Calculated properties

According to PBEsol, Si: silicon with 2 Si removed, in charge state −1, structure 2bf041 has a total energy change from the initial state of -1.29 eV. According to PBEsol, SiO2: α-quartz with 1 Al, 1 C and 3 H added, and 2 Si removed, in charge state −1, structure e6fc23 has a total energy change from the initial state of -0.10 eV. According to DFT-r2SCAN, GaN: GaN with 1 C and 1 Mg added, and 2 Ga and 1 N removed, in charge state −2, structure 4b38c0 has a total energy change from the initial state of -0.79 eV. According to PBEsol, HfO2: polar orthorhombic HfO2 with 2 O, 1 Zr and 2 H added, and 1 Hf removed, in charge state +2, structure a5bf5b has a total energy change from the initial state of -0.08 eV. At the PBEsol level, SiC: 4H-SiC with 4 C added and 1 Si removed, in charge state −2, structure a9c5e3 shows a total energy change from the initial state of -8.40 eV. At the PBEsol level, Ge: germanium with 2 N and 1 Si added, in charge state +2, structure 439f58 shows a total energy change from the initial state of -0.88 eV. At the PBEsol level, defect configuration 356298 of a hexagonal BN monolayer, formed by introducing 2 carbon and 1 silicon atoms and removing 1 boron and 1 nitrogen atoms shows a total energy change from the initial state of -0.65 eV.